First-principles data

| Crystal | System | Method | Remark | Electron barrier (interface that the polarization points away from) [eV] | Electron barrier (interface that the polarization points toward) [eV] | Hole barrier (interface that the polarization points away from) [eV] | Hole barrier (interface that the polarization points toward) [eV] |
|---|---|---|---|---|---|---|---|
| short-circuited Ir/KNbO3/Ir heterostructure (tetragonal P4mm film, all layers (001)-oriented) | 17 cation planes thick, ending in NbO2, fcc Ir strained to fit the film, abrupt single-domain model | RPBE on r²SCAN+rVV10 geometries | the same calculation in HSE06 missed its lab check; sensitive to the k-mesh; carriers spilled into the film in r2SCAN+rVV10, so barriers and fields reflect a pinned band edge, not the interface | 0.15 | -0.52 | 1.49 | 2.16 |